r²SCAN predicts that V substituting for In in φ-AgIn2 in I4/mcm (1 in 16) has a cell length a of 6.852 Å, a unit-cell parameter c of 5.654 Å, a mean distance between the dopant and its 15 nearest neighbours of 3.301 Å and a volumetric strain based on volume per atom of -1.663 %.

r²SCAN predicts that the (11-20) face of ScPbIO6 in P312 (8.1 Å thick film) has a mean NN distance of 1.911 Å, a geometric slab thickness excluding atomic radii of 7.827 Å and a shortest nearest-neighbor distance of 1.765 Å.

PBEsol+SOC predicts that the (010) face of Co2PtNi3 in Amm2 (3.9 Å thick film) (remark: doubtful: the cell's symmetry or starting geometry may have kept it from a lower structure) has a surface energy γ of 2.60 J/m^2.

r²SCAN gives the point defect Al_Pt in fluorite-type PtSn2 in Fm-3m (site fraction 1/8) (remark: doubtful) a density of states within about 0.4 eV of the Fermi energy of 0.382 states/eV per atom.

r²SCAN predicts that TiAlBrCl5 in P1 has a net spin moment of 0.12 Bohr magnetons per atom.

OFR2 gives TiZr2N in C2/m a density of states within about 0.4 eV of the Fermi energy of 0.735 states/eV per atom.

HSEsol predicts that a neutral Mg vacancy in K2MgSnTe4 in I-42m (32-atom cell) (remark: doubtful) has a total spin moment ms of the cell of 2 Bohr magnetons.

HSEsol predicts that a neutral Se vacancy (site 1 of 2) in Sc4GeSe3 in I4/mmm (32-atom cell) has a density of states within about 0.4 eV of the Fermi energy of 0.334 states/eV per atom.

LDA predicts that the (110) surface of BeSiSb2 in I-42d (6.1 Å film) (remark: doubtful: it includes the strain energy of another functional's geometry) has a surface energy γ of 0.99 J/m^2.

rVV10 predicts that a sheet of LiZnCl3 in Cmc21 (2 layers) has an ionization potential (IP) of 7.87 eV.

HSE06 predicts that a neutral Hf-on-Zr antisite (site 3 of 3) in HfZr6N7 in C2/m (28-atom cell) has a density of states within about 0.4 eV of the Fermi energy of 0.267 states/eV per atom.

HSE06 gives FrCuAs in C2/m (remark: doubtful: it includes the strain energy of another functional's geometry) a ΔHf of -0.26 eV per atom.

DSH gives orthorhombic SiS2 a computed largest energy gap near the Fermi level of 4.883 eV and a computed gap between the highest occupied and lowest unoccupied levels of 4.883 eV.

r²SCAN predicts that the (010) face of La6CuSe5 in C2/m (12.7 Å thick film) has a mean NN distance of 2.970 Å, a geometric slab thickness excluding atomic radii of 10.90 Å and a shortest nearest-neighbor distance of 2.818 Å.

HSE06 gives the point defect Fe_Mn in MnTe2 in P-3m1 (site fraction 1/9) a highest spin magnetic moment among all atomic sites of 4.014 Bohr magnetons.

HSE06+D3 predicts that an isolated sheet of ordered ReS0.5Te1.5 in P-1 (2-layer slab) has a conduction band minimum below the vacuum level of 3.87 eV.